{"formula": "CaCu2AgAl2", "sg": "No. 65", "xc": "r2SCAN", "worst-axis ρ_0λ [×10⁻¹⁶ Ω m²]": 27.3}
{"formula": "MnFeSi", "sg": "No. 189", "xc": "r2SCAN", "calculated band gap [eV]": 0.00}
{"formula": "RbC6HO4Cl2·2H2O", "sg": "No. 14", "xc": "r²SCAN+rVV10", "effective mass of holes in the b direction [m_0]": 5.4, "hole mass along an axis tilted 28° from [101] [m_0]": 8.3}
{"formula": "Ba2AuP2", "sg": "No. 12", "xc": "r²SCAN+rVV10", "colour parameter L*": 67, "CIELAB a* (+ red, − green)": 1, "b* coordinate in CIELAB colour space": -2, "C*_ab": 3}
{"formula": "Sc3Pt3Al2", "sg": "No. 193", "xc": "r2SCAN", "Al quadrupolar coupling magnitude [MHz]": 0.496, "highest NQR transition frequency for Al [MHz]": 0.149}
{"formula": "ZrTiC", "sg": "No. 12", "xc": "r2SCAN", "single-crystal elastic constant C11 [GPa]": 180, "single-crystal elastic constant C12 [GPa]": 59.6, "single-crystal elastic constant C13 [GPa]": 76.5, "single-crystal elastic constant C22 [GPa]": 285, "single-crystal elastic constant C23 [GPa]": 83.9, "single-crystal elastic constant C33 [GPa]": 278}
{"formula": "CsLiBeH4", "sg": "No. 11", "xc": "r2SCAN", "effective mass of holes in the b direction [m_0]": 0.73, "a-axis hole mass m_h,a [m_0]": 4.2}
{"formula": "CuGe3Se4", "sg": "No. 31", "xc": "r2SCAN", "ω_p [eV]": 3.47, "√⟨v_F²⟩ [×10⁵ m/s]": 7.51, "ρλ [×10⁻¹⁶ Ω m²]": 33.3, "plasma frequency along the direction where it is lowest [eV]": 0.64, "largest intraband plasma frequency [eV]": 5.95, "electrical resistivity times electron mean free path (ρ·λ) for transport along the best axis [×10⁻¹⁶ Ω m²]": 11.5}
{"formula": "Sc6Zn2CN", "sg": "No. 225", "xc": "r2SCAN", "shear elastic modulus [GPa]": 63.9, "elastic modulus [GPa]": 160, "Poisson ratio": 0.25, "crystal density [g cm⁻³]": 4.04, "K [GPa]": 106, "A^U": 0.35}
{"formula": "K2FeGeO4", "sg": "No. 82", "xc": "r²SCAN+U", "formation energy per atom [eV per atom]": -1.89}
{"formula": "ScZrAu2", "sg": "No. 6", "xc": "r2SCAN", "average QTAIM charge of Sc [e]": 1.68, "average QTAIM charge of Zr [e]": 1.73, "average QTAIM charge of Au [e]": -1.71}
{"formula": "Hf2ON2", "sg": "No. 1", "xc": "r2SCAN", "electron DOS effective mass [m_0]": 0.62, "conduction band effective density of states N_c at room temperature [cm⁻³]": 1.2e+19, "spacing of the two lowest CBs [eV]": 1.37, "effective mass of a hole (m*_h) [m_0]": 1.6, "density-of-states mass m_d* for holes [m_0]": 2.4, "effective density of states in the valence band at room temperature [cm⁻³]": 9e+19}